Simulation summary

With PET-OMat-S (machine-learned potential), we obtain for Sc<sub>5</sub>TiIn<sub>2</sub>N<sub>2</sub> (I4/mmm) a volume of 17 Å3/atom.
With WC, we obtain for ilmenite-type zinc metastannate a volume of 11 Å3/atom.
With PET-OMAD-S (machine-learned potential), we obtain for MoPt<sub>5</sub> (P-62m) a bulk modulus of 275 GPa.
Calculations on SrLaAg<sub>2</sub>Sn<sub>2</sub> (P-3m1) with HSE yield a bulk modulus of 48 GPa.
Calculations on BaAu<sub>2</sub>Zn<sub>2</sub> (I4/mmm) with HSE yield a volume of 23 Å3/atom.
With GGA-PBEsol, we obtain for ordered Hf<sub>0.25</sub>Ti<sub>0.75</sub>Zn (I4/mmm) a density of states N(E) averaged over approximately E<sub>F</sub> ± 0.4 eV of 0.941 states/eV per atom, a G<sub>VRH</sub> of 42.54 GPa, a polycrystalline Young's modulus (Hill) of 114.2 GPa, a frequency of the highest optical mode at Γ in the computed cell of 277.5 cm^-1 and an isotropic Poisson ratio (VRH) of 0.343.
Calculations on In<sub>2</sub>CdF<sub>4</sub> (I4/mmm) (+3.6% (001) biaxial strain) with optB88-vdW (remark: without LO-TO splitting) yield a highest optical phonon frequency at Γ of 342 cm^-1.
Calculations on Pd<sub>2</sub>InF<sub>8</sub> (C2/m) (-0.5% axial strain in the [010] direction) with HISS yield a volume of 14 Å3/atom.